First-principles data

Formula	Space group	System	Functional	Remark	CBM effective mass [m₀]	experiment
In₂CaSiO₆	Cc, no. 9	-2.4% biaxial strain in the (001) plane	EV93	-	0.39	-
Ir₂Na₂Rb₃KBr₁₂	Cm, no. 8	-	r²SCAN	doubtful	1.01	-
CdPb₃Se₄	Amm2, no. 38	-	HSE06	-	0.15	-
Ag₃RbS₂	C2/m, no. 12	-	SCAN	-	0.23	-
CrSCl	Pmmn, no. 59	-0.5% biaxial strain in the (001) plane	rev-vdW-DF2	-	0.39	-
NaGeBiTe₃	P3m1, no. 156	-	HSE06	-	0.18	-
CdSiP2	I-42d	-1.5% biaxial strain in the (001) plane	HSE06	-	0.32	-
CdHgMgS₃	P3m1, no. 156	-	PBEsol	-	0.10	-
C₅H₃I₂N	Fmm2, no. 42	-	r2SCAN+D3(BJ)	-	0.87	-
CO2	Pa-3	-	r2SCAN+D3(BJ)	-	0.70	-
C₆H₁₂Se₂	P1̄, no. 2	at 0.5 GPa	HSE06+D3	-	2.53	-
SnClI	Pnma, no. 62	-	optB88-vdW	-	0.34	-
Cd₃MgTe₄	R3m, no. 160	-	vdW-DF-C09	-	0.08	-
BiAuSr₂O₆	C2/m, no. 12	-	HSE06	doubtful	0.61	-
Zn₇PbO₈	P3m1, no. 156	-	r²SCAN	-	0.63	-
GaZnCuSe₃	Cc, no. 9	-	BEEF-vdW	-	0.06	-
SnAl₄Sb₂Se	I4̄2m, no. 121	on the lattice of Ga4SnSb2Se	r²SCAN	doubtful	0.19	-
monoclinic Cu₂SiS₃	Cc, no. 9	at 10 GPa	HSE06	-	0.44	-
Ag₆SbPS₆	R3, no. 146	-	PBEsol	-	0.40	-
Ga₄Se₃S	P6₃mc, no. 186	at 1.5 GPa	r2SCAN+D3(BJ)	-	0.39	-
NbTa₃Cs₄O₁₂	Im3̄m, no. 229	-	r²SCAN	-	0.43	-
InSiTe₃	-	freestanding sheet, -3% biaxial strain in its plane	TASK	-	0.38	-
ZnCdTl₂F₆	Fm3̄m, no. 225	-	HLE16	-	0.79	-
K₂SBr₃F₃	Fmm2, no. 42	-	PBEsol	doubtful	1.47	-
CaBr₂	R3̄m, no. 166	on the lattice of SrBr2	LDA	-	0.37	-
Lu2Ge2O5	P-3m1	on the lattice of Sc2Ge2O5	r²SCAN	doubtful	0.59	-
Cd6S2Se3Te	Cm	-	LDA	doubtful: the gap is so narrow that the bands may be inverted	0.05	-
Al₃Ga₂PAs₄	Imm2, no. 44	on the lattice of In2Al3PAs4	r²SCAN	-	0.09	-
4H-GaSe	-	+3% shear strain between [1-100] and [11-20]	GAM	-	0.13	unstrained GaSe (phase not stated): electron mass 1.6 m_e (along c)
CdSrK₂Sb₂	P4̄m2, no. 115	-	PBEsol	-	0.10	-
C₁₈H₁₀Te₂	P2₁/c, no. 14	-	rVV10	doubtful	2.05	-
ZrAg₃KSe₂S₂	Cmm2, no. 35	+2% biaxial strain in the (001) plane	r²SCAN	-	0.31	-